{"compound": "AgBr6Cs2Y", "space_group": "Fm-3m", "method": "r2SCAN+rVV10, harmonic", "min. optical phonon freq. at Γ (DFT-r2SCAN, neg. if imag.) [1/cm]": -12, "r2SCAN frequency of the highest-lying Γ phonon before the LO-TO correction [1/cm]": 202, "lowest phonon frequency at cell-doubling wave vectors from r2SCAN (negative values denote imaginary modes) [1/cm]": -8, "r2SCAN imaginary soft-mode frequency (most negative value, 0 if none) [1/cm]": -12, "highest frequency in the r²SCAN phonon dispersion [1/cm]": 233, "r2SCAN octahedral tilt mode frequency (negative if imaginary) [1/cm]": -12}